Simulation summary

compound & space group & functional & result \\
\hline
vaterite calcium carbonate & C2/c, monoclinic & DFT (r2SCAN) & elastic stiffness constant C$_{44}$ 19.7 GPa; elastic stiffness constant C$_{55}$ 33.1 GPa; elastic stiffness constant C$_{66}$ 22.2 GPa; elastic stiffness constant C$_{15}$ -7.4 GPa; elastic stiffness constant C$_{25}$ -4.4 GPa; elastic stiffness constant C$_{35}$ -6.7 GPa \\
orthorhombic CaPdAl$_{3}$ & Pnma, orthorhombic & DFT (r2SCAN) & elastic stiffness constant C$_{44}$ 55.4 GPa; elastic stiffness constant C$_{55}$ 28.4 GPa; elastic stiffness constant C$_{66}$ 53.8 GPa \\
triclinic Cu$_{2}$Co$_{3}$O$_{8}$ & P$\bar{1}$, triclinic & r²SCAN+U & elastic stiffness constant C$_{24}$ -15.9 GPa; elastic stiffness constant C$_{25}$ -4.2 GPa; elastic stiffness constant C$_{26}$ 6.5 GPa; elastic stiffness constant C$_{34}$ -7.5 GPa; elastic stiffness constant C$_{35}$ -9.8 GPa; elastic stiffness constant C$_{36}$ -3.1 GPa \\
monoclinic Pd$_{3}$Au$_{2}$Zn$_{2}$ & C2/m, monoclinic & DFT (r2SCAN) & elastic stiffness constant C$_{46}$ 5.3 GPa \\
RhAsS4 & C2/m & r²SCAN+rVV10 & elastic stiffness constant C$_{46}$ -10.8 GPa \\
monoclinic zinc orthoarsenate & C2/c, monoclinic & DFT (r2SCAN) & elastic stiffness constant C$_{11}$ 83.5 GPa; elastic stiffness constant C$_{12}$ 35.1 GPa; elastic stiffness constant C$_{13}$ 6.9 GPa; elastic stiffness constant C$_{22}$ 104 GPa; elastic stiffness constant C$_{23}$ 26.0 GPa; elastic stiffness constant C$_{33}$ 14.1 GPa \\
monoclinic Sc$_{6}$AgC$_{3}$ & P2$_{1}$/m, monoclinic & DFT (r2SCAN) & elastic stiffness constant C$_{44}$ 32.6 GPa; elastic stiffness constant C$_{55}$ 46.2 GPa; elastic stiffness constant C$_{66}$ 36.1 GPa; elastic stiffness constant C$_{15}$ -3.9 GPa; elastic stiffness constant C$_{25}$ 11.5 GPa; elastic stiffness constant C$_{35}$ -15.2 GPa \\
rhombohedral KCd$_{4}$As$_{3}$ & R$\bar{3}$m, rhombohedral & r²SCAN+rVV10 & elastic stiffness constant C$_{11}$ 87.9 GPa; elastic stiffness constant C$_{12}$ 36.8 GPa; elastic stiffness constant C$_{13}$ 21.4 GPa; elastic stiffness constant C$_{33}$ 53.8 GPa; elastic stiffness constant C$_{44}$ 19.4 GPa; elastic stiffness constant C$_{14}$ 3.7 GPa \\
rhombohedral CaYSeS & R3m, rhombohedral & DFT (r2SCAN) & elastic stiffness constant C$_{11}$ 133 GPa; elastic stiffness constant C$_{12}$ 34.9 GPa; elastic stiffness constant C$_{13}$ 49.4 GPa; elastic stiffness constant C$_{33}$ 118 GPa; elastic stiffness constant C$_{44}$ 61.6 GPa; elastic stiffness constant C$_{14}$ 20.5 GPa \\
orthorhombic La$_{2}$Cu$_{3}$ & Cmcm, orthorhombic & DFT (r2SCAN) & elastic stiffness constant C$_{11}$ 69.7 GPa; elastic stiffness constant C$_{12}$ 40.0 GPa; elastic stiffness constant C$_{13}$ 43.8 GPa; elastic stiffness constant C$_{22}$ 75.0 GPa; elastic stiffness constant C$_{23}$ 60.8 GPa; elastic stiffness constant C$_{33}$ 84.9 GPa \\
Na3BaSr2Sb3 & Amm2 & r²SCAN+rVV10 & elastic stiffness constant C$_{11}$ 68.2 GPa; elastic stiffness constant C$_{12}$ 18.9 GPa; elastic stiffness constant C$_{13}$ 18.9 GPa; elastic stiffness constant C$_{22}$ 58.6 GPa; elastic stiffness constant C$_{23}$ 14.4 GPa; elastic stiffness constant C$_{33}$ 54.7 GPa \\
Cs2Au2SnS4 & Fddd & r²SCAN+rVV10 & elastic stiffness constant C$_{44}$ 5.4 GPa; elastic stiffness constant C$_{55}$ 6.0 GPa; elastic stiffness constant C$_{66}$ 16.0 GPa \\
orthorhombic Ba$_{2}$PdF$_{6}$ & Cmce, orthorhombic & DFT (r2SCAN) & elastic stiffness constant C$_{44}$ 24.6 GPa; elastic stiffness constant C$_{55}$ 14.6 GPa; elastic stiffness constant C$_{66}$ 14.7 GPa \\
Pt5Sn & Cmmm & DFT (r2SCAN) & elastic stiffness constant C$_{44}$ 63.8 GPa; elastic stiffness constant C$_{55}$ 71.0 GPa; elastic stiffness constant C$_{66}$ 71.3 GPa \\
tetragonal In$_{2}$TeSe$_{4}$ & I4/m, tetragonal & r²SCAN+rVV10 & elastic stiffness constant C$_{16}$ -4.4 GPa \\
tetragonal Nb$_{4}$Zn$_{5}$ & I4/mmm, tetragonal & DFT (r2SCAN) & elastic stiffness constant C$_{11}$ 155 GPa; elastic stiffness constant C$_{12}$ 111 GPa; elastic stiffness constant C$_{13}$ 123 GPa; elastic stiffness constant C$_{33}$ 208 GPa; elastic stiffness constant C$_{44}$ 66.8 GPa; elastic stiffness constant C$_{66}$ 5.0 GPa \\